[harmonic transition-state theory on r2SCAN+rVV10//rev-vdW-DF2] surface reaction RuO(C6H6)_ads → RuO_ads + C6H6_ads over Ru(0001) (remark: the same calculation in rev-vdW-DF2 missed its lab check on barriers): log10 of the forward rate constant in s⁻¹ (200 °C) = 9.9, log10 of the forward rate constant in s⁻¹ (300 °C) = 10.4, log10 of the forward rate constant in s⁻¹ (400 °C) = 10.8, log10 of the backward rate constant in s⁻¹ (300 °C, per site at unit coverages) = 6.0
[harmonic transition-state theory on optB88-vdW//rev-vdW-DF2] reaction Mo(N(CH3)2)4* → Mo(N(CH3)2)3* + N(CH3)2* on Mo(110) precovered with 3.4 N(CH3)2 per nm², cell cross-section 1.75 nm^2 (remark: the same calculation in rev-vdW-DF2 missed its lab check on clean surfaces' barriers; may be too fast, as any rise to the separated fragments isn't counted): log10 of the forward rate constant in s⁻¹ (200 °C) = 9.0, log10 of the forward rate constant in s⁻¹ (300 °C) = 9.7, log10 of the forward rate constant in s⁻¹ (400 °C) = 10.2, log10 of the reaction probability per collision from the gas (300 °C, if the layer doesn't block it) = -6.1
[harmonic transition-state theory on r2SCAN+rVV10//rev-vdW-DF2] the reaction RhO(chd)* → RhO* + chd* on Rh(111), chd: 1,3-cyclohexadiene (remark: the same calculation in rev-vdW-DF2 missed its lab check on barriers; DFT didn't follow the whole path; the slab's lower magnetic state isn't used): log10 of the forward rate constant in s⁻¹ (200 °C) = 3.7, log10 of the forward rate constant in s⁻¹ (300 °C) = 5.1, log10 of the forward rate constant in s⁻¹ (400 °C) = 6.1, log10 of the backward rate constant in s⁻¹ (300 °C, per site at unit coverages) = 7.2